Within PBEsol, LaZr3 (Cmmm) is found to have a DOS within ~0.2 eV of E$_F$ of 1.343 states/eV per atom, an average Fermi velocity of 3.636 10⁵ m/s, an orientationally averaged unscreened plasma frequency of 5.157 eV and a bulk resistivity × MFP, directional mean of 8.155 10⁻¹⁶ Ω m². Within PBEsol, PtCoO2 (R-3m) is found to have a DOS within ~0.2 eV of E$_F$ of 0.176 states/eV per atom, an average Fermi velocity of 6.277 10⁵ m/s, an orientationally averaged unscreened plasma frequency of 4.593 eV, a Drude ħω_p (ab-plane component) of 5.624 eV, a bulk resistivity × MFP, directional mean of 21.52 10⁻¹⁶ Ω m² and a ρλ figure of merit for basal-plane transport of 14.35 10⁻¹⁶ Ω m². Within WC, the Sr-Ca-Ga compound SrCaGa$_2$ (No. 38) is found to have a DOS within ~0.2 eV of E$_F$ of 0.539 states/eV per atom and an average Fermi velocity of 4.612 10⁵ m/s. Within WC, scandium aluminum oxide (Sc$_6$Al$_2$O) (No. 225) is found to have a DOS within ~0.2 eV of E$_F$ of 0.992 states/eV per atom. Within HSE12s, EuTi2Ir2 (I4/mmm) is found to have a DOS within ~0.2 eV of E$_F$ of 0.612 states/eV per atom, a near-E$_F$ spin polarization of 41.67 % and a largest local spin magnetic moment μ$_{spin}$ of 7.008 μB. the Ca-Au-Zn compound Ca$_2$AuZn$_3$ (No. 166) was studied in HSE06, where its DOS within ~0.2 eV of E$_F$ equals 0.470 states/eV per atom. A15 V$_3$Ge ([001] axis strained uniaxially by -1.5%) was studied in HSE12s, where its DOS within ~0.2 eV of E$_F$ equals 0.776 states/eV per atom, its strain energy E$_s$ equals -0.883 meV atom⁻¹ and its applied uniaxial stress (σ > 0 for tension) equals -2.721 GPa. ZrAlC (P4/nmm) was studied in WC, where its DOS within ~0.2 eV of E$_F$ equals 0.324 states/eV per atom. Within r2SCAN, the Zn-In compound ZnIn$_2$ (No. 140) (at the lattice parameters of AgIn$_2$) is found to have a DOS within ~0.2 eV of E$_F$ of 0.367 states/eV per atom, an orientationally averaged unscreened plasma frequency of 8.941 eV, a Drude ħω_p (ab-plane component) of 8.900 eV, a Drude plasma frequency for light polarized along c of 9.022 eV, a bulk resistivity × MFP, directional mean of 8.634 10⁻¹⁶ Ω m² and a ρλ figure of merit for basal-plane transport of 8.675 10⁻¹⁶ Ω m². Within r²SCAN+SOC, zirconium vanadium carbide (ZrV$_2$C$_2$) (No. 71) is found to have a DOS within ~0.2 eV of E$_F$ of 0.365 states/eV per atom. Within PBEsol+SOC, MnNi7 (Fm-3m) is found to have a DOS within ~0.2 eV of E$_F$ of 1.231 states/eV per atom, a largest local spin magnetic moment μ$_{spin}$ of 3.223 μB and a largest single-atom μ$_{orb}$ (magnitude) of 0.065 μB. B1 indium arsenide ([110] axis strained uniaxially by -3%) was studied in LDA, where its DOS within ~0.2 eV of E$_F$ equals 0.559 states/eV per atom and its average Fermi velocity equals 8.535 10⁵ m/s. NbMoPd (P4/nmm) was studied in vdW-DF3-opt2, where its DOS within ~0.2 eV of E$_F$ equals 0.708 states/eV per atom. copper zinc arsenide (CuZnAs) (No. 63) was studied in LDA, where its DOS within ~0.2 eV of E$_F$ equals 0.322 states/eV per atom. Within PBEsol, AgGaO2 (I-42d) (+1.2% uniaxial strain along [110]) is found to have a DOS within ~0.2 eV of E$_F$ of 0.272 states/eV per atom, a strain energy E$_s$ of 0.447 meV atom⁻¹ and an applied uniaxial stress (σ > 0 for tension) of 0.889 GPa. Within r²SCAN+SOC, HfAuAl (P63/mmc) is found to have a DOS within ~0.2 eV of E$_F$ of 0.621 states/eV per atom.